Task: estimate the HSE06 on r2SCAN geometries result for a Ga atom (bonded to 4 O; 3.61 Å from the defect) at an O vacancy holding two H (charge +2; as one H on metal and a hydroxyl; the missing O was bonded to 2 In and 2 Zn; nearest metals Zn at 1.7 Å, Zn at 1.9 Å, In at 2.9 Å, In at 3.4 Å and Ga at 3.5 Å) in amorphous InGaZnO4 (cooled at 270 K/ps) (remark: such values missed their lab check; a learned potential made the glass; includes a lasting rearrangement of the glass).
Answer: ⁷¹Ga quadrupolar coupling constant C_Q -11.4 MHz

Q: What does LAK on r2SCAN geometries give for a Ga atom (bonded to 4 O at 1.79 to 1.83 Å) in non-crystalline In-Ga oxide of metal composition In:Ga = 1:1 (defect-free, melt-quenched sample 2) (remark: such values missed their lab check; a learned potential made the glass)?
A: The ⁷¹Ga quadrupolar coupling constant C_Q is 12.5 MHz.

Task: estimate the r²SCAN result for a Ga atom (bonded to 4 O; 3.06 Å from the defect) at interstitial H (charge -1; as H on metal; nearest metals Ga at 1.7 Å, Zn at 1.8 Å, Zn at 2.7 Å, Ga at 3.0 Å and Ga at 3.1 Å) in amorphous In-Ga-Zn oxide (In:Ga:Zn = 2:2:1) (remark: such values missed their lab check; a learned potential made the glass; usually not the lowest form at this charge; the sign means little, as η is near 1).
Answer: ⁷¹Ga quadrupolar coupling constant C_Q -18.4 MHz and asymmetry parameter of the nuclear quadrupole interaction 0.97

Task: estimate the LAK on r2SCAN geometries result for a Ga atom (bonded to 5 O; 3.86 Å from the defect) at interstitial H (charge +1; as a hydroxyl; nearest metals Ga at 2.4 Å, Zn at 2.5 Å, Zn at 2.6 Å, Ga at 2.8 Å and Zn at 3.1 Å) in non-crystalline Ga-Zn oxide of metal composition Ga:Zn = 1:2 (remark: such values missed their lab check; a learned potential made the glass).
Answer: ⁷¹Ga quadrupolar coupling constant C_Q -11.5 MHz

Task: estimate the LAK on r2SCAN geometries result for a Ga atom (bonded to 4 O; 3.01 Å from the defect) at an O vacancy holding one H (charge +1; as H on metal; the missing O was bonded to 2 In and 1 Ga; nearest metals Ga at 1.9 Å, In at 2.2 Å, In at 2.4 Å, Ga at 3.0 Å and Ga at 3.4 Å) in amorphous In-Ga oxide (In:Ga = 1:2) (remark: such values missed their lab check; a learned potential made the glass).
Answer: ⁷¹Ga quadrupolar coupling constant C_Q -11.9 MHz

Task: estimate the LAK on r2SCAN geometries result for a Ga atom (bonded to 5 O; 3.71 Å from the defect) at interstitial H (charge -1; as H on metal; nearest metals Ga at 1.5 Å, Ga at 3.0 Å, Ga at 3.1 Å, Ga at 3.1 Å and Ga at 3.2 Å) in am-Ga₂O₃ (remark: such values missed their lab check; a learned potential made the glass; usually not the lowest form at this charge).
Answer: ⁷¹Ga quadrupolar coupling constant C_Q 13.9 MHz

Q: What does r²SCAN give for a Ga atom (bonded to 4 O; 2.69 Å from the defect) at interstitial H (charge -1; as H on metal; nearest metals Zn at 1.6 Å, Ga at 1.8 Å, Ga at 2.7 Å, Ga at 3.4 Å and Ga at 3.4 Å) in amorphous In-Ga-Zn-O (In:Ga:Zn = 1:4:1) (remark: such values missed their lab check; a learned potential made the glass; usually not the lowest form at this charge; the sign means little, as η is near 1)?
A: The ⁷¹Ga quadrupolar coupling constant C_Q is 12.0 MHz and the asymmetry parameter of the nuclear quadrupole interaction is 0.96.

Q: What does HSE06 on r2SCAN geometries give for a Ga atom (neighbours O at 1.80, 1.83, 1.86 and 2.10 Å; nearest metal In at 2.92 Å; 3.09 Å from the defect) at an O vacancy (charge +2; the missing O was bonded to 2 In and 1 Ga; nearest metals In at 2.5 Å, In at 2.6 Å, Ga at 2.9 Å, Ga at 3.1 Å and In at 3.5 Å) in non-crystalline In-Ga oxide of metal composition In:Ga = 3:1 (remark: such values missed their lab check; a learned potential made the glass)?
A: The ⁷¹Ga quadrupolar coupling constant C_Q is 31.6 MHz and the asymmetry parameter of the nuclear quadrupole interaction is 0.51.

Task: estimate the LAK on r2SCAN geometries result for a Ga atom (bonded to 4 O; 2.90 Å from the defect) at interstitial H (charge -1; as a hydroxyl; nearest metals Ga at 2.4 Å, Ga at 2.7 Å, In at 2.7 Å, Ga at 2.9 Å and Ga at 3.6 Å) in non-crystalline In-Ga oxide of metal composition In:Ga = 1:5 (remark: such values missed their lab check; a learned potential made the glass; metals trap two of the electrons, and in HSE06 such forms are almost never as stable as charge +1; includes a lasting rearrangement of the glass).
Answer: ⁷¹Ga quadrupolar coupling constant C_Q 15.7 MHz

Q: What does r²SCAN give for a Ga atom (bonded to 4 O; 3.90 Å from the defect) at interstitial H (charge -1; as H on metal; nearest metals Zn at 1.6 Å, Zn at 1.7 Å, In at 2.6 Å, Ga at 2.9 Å and Zn at 3.2 Å) in amorphous In-Ga-Zn-O (In:Ga:Zn = 2:1:1) (remark: such values missed their lab check; a learned potential made the glass; usually not the lowest form at this charge; includes a lasting rearrangement of the glass)?
A: The ⁷¹Ga quadrupolar coupling constant C_Q is -8.6 MHz and the asymmetry parameter of the nuclear quadrupole interaction is 0.69.

Task: estimate the HSE06 on r2SCAN geometries result for a Ga atom (bonded to 4 O; 3.65 Å from the defect) at an O vacancy (charge +2; the missing O was bonded to 1 Ga and 3 Zn; nearest metals Zn at 2.2 Å, Ga at 2.5 Å, Zn at 2.6 Å, Zn at 2.7 Å and Zn at 3.4 Å) in amorphous In-Ga-Zn-O (In:Ga:Zn = 1:3:6) (remark: such values missed their lab check; a learned potential made the glass).
Answer: ⁷¹Ga quadrupolar coupling constant C_Q -18.4 MHz

Q: What does HSE06 on r2SCAN geometries give for a Ga atom (bonded to 4 O; 2.72 Å from the defect) at an O vacancy holding two H (charge 0; as two H on metals; the missing O was bonded to 1 In and 3 Zn; nearest metals Zn at 1.9 Å, Zn at 2.1 Å, Zn at 2.3 Å, In at 2.6 Å and Zn at 3.1 Å) in amorphous In-Ga-Zn-O (In:Ga:Zn = 1:1:4) (remark: such values missed their lab check; a learned potential made the glass)?
A: The ⁷¹Ga quadrupolar coupling constant C_Q is 13.8 MHz.

Q: What does LAK on r2SCAN geometries give for a Ga atom (bonded to 4 O; 2.54 Å from the defect) at interstitial H (charge +1; as a hydroxyl; nearest metals In at 2.5 Å, Ga at 2.5 Å, In at 2.6 Å, Ga at 3.0 Å and Ga at 3.0 Å) in amorphous In-Ga-Zn-O (In:Ga:Zn = 1:2:1) (remark: such values missed their lab check; a learned potential made the glass; includes a lasting rearrangement of the glass)?
A: The ⁷¹Ga quadrupolar coupling constant C_Q is -20.2 MHz.

Task: estimate the r²SCAN result for a Ga atom (bonded to 4 O at 1.81 to 1.91 Å) in amorphous In-Ga-Zn oxide (In:Ga:Zn = 3:1:2) (defect-free, quenched sample 7) (remark: such values missed their lab check; a learned potential made the glass).
Answer: ⁷¹Ga quadrupolar coupling constant C_Q 24.6 MHz and asymmetry parameter of the nuclear quadrupole interaction 0.31

Q: What does r²SCAN give for a Ga atom (bonded to 5 O; 3.70 Å from the defect) at interstitial H (charge -1; as a hydroxyl; nearest metals In at 2.6 Å, In at 2.7 Å, In at 2.7 Å, In at 2.8 Å and In at 2.9 Å) in amorphous In-Ga-Zn-O (In:Ga:Zn = 10:1:1) (remark: such values missed their lab check; a learned potential made the glass; it may ionize in a larger cell; metals trap two of the electrons, and in HSE06 such forms are almost never as stable as charge +1)?
A: The ⁷¹Ga quadrupolar coupling constant C_Q is 15.1 MHz and the asymmetry parameter of the nuclear quadrupole interaction is 0.61.

Q: What does HSE06 on r2SCAN geometries give for a Ga atom (bonded to 5 O; 2.79 Å from the defect) at interstitial H (charge +1; as a hydroxyl; nearest metals Ga at 2.4 Å, Ga at 2.6 Å, Ga at 2.6 Å, Ga at 2.8 Å and Ga at 3.4 Å) in non-crystalline Ga-Zn oxide of metal composition Ga:Zn = 5:1 (remark: such values missed their lab check; a learned potential made the glass; includes a lasting rearrangement of the glass)?
A: The ⁷¹Ga quadrupolar coupling constant C_Q is 18.0 MHz.

Q: What does r2SCAN with semicore states give for a Ga atom (bonded to 4 O at 1.81 to 1.90 Å) in non-crystalline Ga-Zn oxide of metal composition Ga:Zn = 1:1 (defect-free, melt-quenched sample 2) (remark: such values missed their lab check; a learned potential made the glass)?
A: The ⁷¹Ga quadrupolar coupling constant C_Q is 26.4 MHz.

Q: What does HSE06 on r2SCAN geometries give for a Ga atom (bonded to 4 O; 3.34 Å from the defect) at interstitial H (charge +1; as a hydroxyl; nearest metals Zn at 2.4 Å, Ga at 2.4 Å, In at 2.7 Å, Zn at 3.1 Å and In at 3.1 Å) in amorphous In-Ga-Zn oxide (In:Ga:Zn = 1:3:2) (remark: such values missed their lab check; a learned potential made the glass)?
A: The ⁷¹Ga quadrupolar coupling constant C_Q is -21.6 MHz.

Task: estimate the HSE06 on r2SCAN geometries result for a Ga atom (neighbours O at 1.81, 1.87 and 1.87 Å; H at 1.60 Å; nearest metal Zn at 3.04 Å; 1.6 Å from the defect) at an O vacancy holding two H (charge +2; as one H on metal and a hydroxyl; the missing O was bonded to 2 In, 1 Ga and 1 Zn; nearest metals Ga at 1.8 Å, In at 2.2 Å, Zn at 2.5 Å, In at 2.5 Å and In at 3.6 Å) in amorphous In-Ga-Zn oxide (In:Ga:Zn = 2:3:1) (remark: such values missed their lab check; a learned potential made the glass).
Answer: ⁷¹Ga quadrupolar coupling constant C_Q 14.9 MHz and asymmetry parameter of the nuclear quadrupole interaction 0.78